Calculated properties

At the SCAN level, Mg1 Se2 Zn1 (space group P3m1) (remark: doubtful: it includes the strain energy of another functional's geometry) shows a formation energy of -1.10 eV/atom.

At the MS0 level, Ag1 In3 Ir2 Y3 (space group P-62m) (remark: doubtful: it includes the strain energy of another functional's geometry) shows a formation energy of -0.68 eV/atom.

According to PET-OMat-S (machine-learned potential), Ir2 Sc3 Sn1 (space group P4/mmm) has a formation energy of -0.88 eV/atom.

According to DFT-PBEsol, In1 P1 S3 (space group Immm) has a formation energy of -0.26 eV/atom.

According to MACE-MPA-0 (machine-learned potential), As2 Sb4 Se3 Te1 (space group Cm) (remark: doubtful: it includes the strain energy of another functional's geometry) has a formation energy of -0.12 eV/atom.

At the WC level, Ga1 Mg2 Mn1 N4 (space group Pmn2_1) (remark: doubtful: it includes the strain energy of another functional's geometry) shows a formation energy of -0.74 eV/atom.

According to PET-OMat-S (machine-learned potential), Na2 Pt1 Te2 (space group Cmc2_1) has a formation energy of -0.70 eV/atom.

At the DFT (LDA) level, Cd1 Pb1 Sn1 Te3 (space group Imm2) (remark: doubtful: it includes the strain energy of another functional's geometry) shows a formation energy of -0.27 eV/atom.

At the r2SCAN+D3(BJ)-ATM+SOC level, Hf2 Se3 Ta1 Te3 (space group Cm) (remark: doubtful: it includes the strain energy of another functional's geometry) shows a formation energy of -1.02 eV/atom.

At the DFT-HSE06 level, Cu1 Ni2 Ti5 (space group I4/mmm) shows a formation energy of -0.02 eV/atom.

At the optB88-vdW level, RbAuS2 (space group P4/mbm) (remark: doubtful: it includes the strain energy of another functional's geometry) shows a formation energy of -0.75 eV/atom.

At the AM05 level, Cd1 Ge1 O4 Zn1 (space group Cm) (remark: doubtful: it includes the strain energy of another functional's geometry) shows a formation energy of -1.35 eV/atom.

According to optB88-vdW, Bi4MoWO12 (space group C2) (remark: doubtful: it includes the strain energy of another functional's geometry) has a formation energy of -1.93 eV/atom.

According to DFT-r2SCAN, Pb4 S1 Se5 Sn4 Te2 (space group Fmm2) has a formation energy of -0.49 eV/atom.

According to AM05, La1 Pd2 Rh1 Sn3 Y2 (space group Amm2) (remark: doubtful: it includes the strain energy of another functional's geometry) has a formation energy of -0.93 eV/atom.

According to DFT (LDA), AgCu (space group R-3m) (remark: doubtful: it includes the strain energy of another functional's geometry) has a formation energy of 0.14 eV/atom.